Compound, Space group, System, Theory, Result
(110)-oriented Fe5Pt2Pd2Ni surface, "P4mm, No. 99", 3.7 Å slab, DFT (PBEsol), theoretical bandgap 0.0 eV
(010)-oriented Zr3S surface, "Cmcm, No. 63", 5.0 Å slab, r2SCAN+SOC, work function φ 3.9 eV
NbMoS2Se2, Imm2, "neutral Nb vacancy (next to 4 S and 2 Se), 24-atom cell, from the pure elements", rVV10, formation energy 4.6 eV
CsCl-type TiRu, -, "substitutional molybdenum on the titanium site, site fraction 1/16", r2SCAN+D3(BJ), electronic density of states near the Fermi level (within about 0.4 eV) 0.347 states/eV per atom
V2CoPd, "P4/mmm, No. 123", -, r2SCAN meta-GGA, lattice parameter a 2.612 Å; unit cell dimension c 7.406 Å
(10-10)-oriented Y2RuIn3 surface, "P6_3/mmc, No. 194", 5.0 Å slab, DFT (PBEsol), electronic density of states near the Fermi level (within about 0.2 eV) 0.770 states/eV per atom
YScO4, "Cm, No. 8", "substitutional titanium on the yttrium site, doped with 25% titanium", WC, total spin moment per cell 1 Bohr magnetons; largest single-site spin moment (m_max) 0.168 Bohr magnetons
TiTa2Ru4Al, -, "(110) film, around 9 angstroms thick, outermost aluminum swapped out for gallium", DFT-LDA, work function φ 4.5 eV